Calculated properties

Q: What does r²SCAN+rVV10 give for orthorhombic calcium cadmium arsenide Ca₂CdAs₂ in #36?
A: The bulk modulus is 48 GPa.

Q: What does r²SCAN give for Ag2AuZn4 in Cmmm?
A: The interband imaginary permittivity ε″ at 3 eV is 8.0 and the interband imaginary permittivity ε″ at 5 eV is 4.0.

Q: What does r²SCAN give for tetragonal intermetallic Ir₂TiIn in #139?
A: The bulk modulus is 229 GPa.

Q: What does HSE give for tetragonal thallium vanadium oxide Tl₂V₅O₁₃ in #107?
A: The largest unsigned sphere-projected magnetic moment among vanadium sites is 0.64 Bohr magnetons.

Q: What does r²SCAN+rVV10 give for orthorhombic ordered FrI₀.₂Br₀.₈ in #71?
A: The energy above hull (E_hull) is 60 meV/atom, the crystal density is 4.99 g/cm3 and the SOC-corrected formation energy is -1.880 eV/atom.

Task: estimate the r²SCAN + SOC result for orthorhombic zirconium tin oxide ZrSnO₄ in #65.
Answer: spin-orbit-induced spin splitting in the valence band 0.00 meV, linear spin-splitting coefficient for holes 0.00 eV Å, spin splitting of the conduction band 0.00 meV and conduction-band spin-splitting constant α 0.00 eV Å

Task: estimate the r²SCAN+rVV10 result for orthorhombic C₁₅H₈F₂O in #31.
Answer: EFG tensor eigenvalue Vzz for O -14.2 ×10²¹ V/m², asymmetry parameter of the electric field gradient at O 0.46, unsigned quadrupole coupling constant (QCC) of O 8.76 MHz, highest NQR transition frequency for O 2.53 MHz, EFG tensor eigenvalue Vzz for F 27.0 ×10²¹ V/m² and asymmetry parameter of the electric field gradient at F 0.21

Task: estimate the r²SCAN result for hexagonal ordered Ba₀.₅Ca₀.₅Ni₂Ge in #187.
Answer: bulk modulus 79 GPa

Task: estimate the r²SCAN result for tetragonal intermetallic BaCu₄Al₈ in #139.
Answer: CIE 1976 lightness 85, color coordinate a* 0.00, CIELAB yellow-blue coordinate b* -4 and C* 4

Q: What does r²SCAN give for monoclinic silver scandium tin selenide Ag₂ScSn₃Se₆ in #12?
A: The plasma frequency is 2.34 eV, the root mean square (RMS) electron velocity on the Fermi surface is 4.88 ×10⁵ m/s, the product of electrical resistivity ρ and carrier mean free path λ is 46.9 ×10⁻¹⁶ Ω m², the lowest free-carrier plasma energy is 2.12 eV, the maximum plasma frequency is 2.60 eV and the product of resistivity and electron mean free path along the most favourable axis is 36.9 ×10⁻¹⁶ Ω m².

Q: What does r²SCAN+U+rVV10 give for cubic thallium copper chromium bromide Tl₂CuCrBr₆ in #225?
A: The EFG tensor eigenvalue Vzz for Tl is -0.194 ×10²¹ V/m², the asymmetry parameter of the electric field gradient at Tl is 0.00, the EFG tensor eigenvalue Vzz for Cu is 0.64 ×10²¹ V/m², the asymmetry parameter of the electric field gradient at Cu is 0.00, the unsigned quadrupole coupling constant (QCC) of Cu is 3.40 MHz and the highest NQR transition frequency for Cu is 1.70 MHz.

Q: What does r²SCAN give for orthorhombic intermetallic VCrNiIr in #47?
A: The interband imaginary permittivity ε″ at 0.5 eV is 48, the interband imaginary permittivity ε″ at 0.75 eV is 44, the interband imaginary permittivity ε″ at 1 eV is 38, the interband imaginary permittivity ε″ at 1.25 eV is 36, the interband imaginary permittivity ε″ at 1.5 eV is 39 and the interband imaginary permittivity ε″ at 2 eV is 44.